First-principles data

Within r²SCAN+rVV10, Sc2SnSe4 in Pnma is found to have a magnetic moment of 0.0 μB per atom.

Within r2SCAN, Ti9V9Zn17Ga37 in Immm is found to have a magnetic moment of 0.0 μB per atom.

Within PBEsol, Ti2ReAl in Fm-3m is found to have a magnetic moment of 0.0 μB per atom.

Within r2SCAN, cubic perovskite LiBaH3 is found to have a magnetic moment of 0.0 μB per atom.